DFT results

GFN1-xTB (tight binding) predicts that B<sub>5</sub>AlP<sub>5</sub>As [P3m1] (-3% uniaxial strain along [11-20]) has an energy relative to the unstrained cell of 10.55 meV/atom and a uniaxial stress, positive in tension of -8.396 GPa. MACE-MPA-0 (machine-learned potential) gives ErZrCo<sub>2</sub> [Fm-3m] (-3% biaxial strain in the (110) plane) an energy relative to the unstrained cell of 17.04 meV/atom and a mean in-plane stress, positive in tension of -5.599 GPa. PET-OMat-S (machine-learned potential) predicts that Ba<sub>2</sub>TiSnO<sub>6</sub> [P4/mmm] (-0.75% uniaxial strain along [001]) has an energy relative to the unstrained cell of 0.549 meV/atom and a uniaxial stress, positive in tension of -1.691 GPa. r²SCAN predicts that Sc4NiPt3Cu4Sn4 [P-43m] (+3% biaxial strain in the (001) plane) (remark: doubtful) has an energy relative to the unstrained cell of 3.767 meV/atom. GGA-PBEsol gives PbSnSeTe [P4mm] (+3% uniaxial strain along [001]) (remark: doubtful) an energy relative to the unstrained cell of 5.427 meV/atom. GGA-PBEsol predicts that Ba<sub>3</sub>NiO<sub>4</sub> [R-3c] (+1% biaxial strain in the (0001) plane, other dimensions held) (remark: doubtful) has an energy relative to the unstrained cell of 2.032 meV/atom. MACE-MPA-0 (machine-learned potential) predicts that La<sub>2</sub>MnZnAs<sub>2</sub>S<sub>2</sub> [P-4m2] (-0.5% biaxial strain in the (100) plane) has an energy relative to the unstrained cell of 0.280 meV/atom and a mean in-plane stress, positive in tension of -0.392 GPa. SevenNet-l3i5 (machine-learned potential) gives orthorhombic dichromium boride (+3.6% biaxial strain in the (001) plane) an energy relative to the unstrained cell of 37.71 meV/atom and a mean in-plane stress, positive in tension of 16.81 GPa. r²SCAN predicts that InCuAl2O4 [P-6m2] (-1.5% uniaxial strain along [11-20]) has an energy relative to the unstrained cell of 2.476 meV/atom and a uniaxial stress, positive in tension of -4.734 GPa. rSCAN gives dimagnesium tricarbide (Mg<sub>2</sub>C<sub>3</sub>) [Pnnm] (+2% biaxial strain in the (001) plane, other dimensions held) an energy relative to the unstrained cell of 7.220 meV/atom and a mean in-plane stress, positive in tension of 4.855 GPa. r²SCAN gives Sn<sub>2</sub>GeSi [R-3m] (+2.4% biaxial strain in the (11-20) plane, other dimensions held) (remark: doubtful) an energy relative to the unstrained cell of 12.20 meV/atom. HSE06 gives Ni<sub>4</sub>AgPdSn<sub>8</sub> [C2/m] (-3% biaxial strain in the (001) plane) (remark: doubtful) an energy relative to the unstrained cell of 19.90 meV/atom. r²SCAN predicts that CuAlSSe [I212121] (+2% biaxial strain in the (010) plane) has an energy relative to the unstrained cell of 4.568 meV/atom and a mean in-plane stress, positive in tension of 1.856 GPa. PET-OMat-S (machine-learned potential) gives Sc<sub>6</sub>In<sub>2</sub>N [Fm-3m] (+3% biaxial strain in the (111) plane, other dimensions held) an energy relative to the unstrained cell of 20.41 meV/atom and a mean in-plane stress, positive in tension of 4.942 GPa. PET-OMat-S (machine-learned potential) predicts that Co<sub>3</sub>Cu [P-6m2] (+1.6% biaxial strain in the (0001) plane) has an energy relative to the unstrained cell of 6.184 meV/atom and a mean in-plane stress, positive in tension of 5.376 GPa. r²SCAN gives Ca<sub>3</sub>Ga<sub>3</sub>Si<sub>2</sub>SbO<sub>14</sub> [P321] (-1.5% biaxial strain in the (0001) plane) an energy relative to the unstrained cell of 3.879 meV/atom and a mean in-plane stress, positive in tension of -3.057 GPa.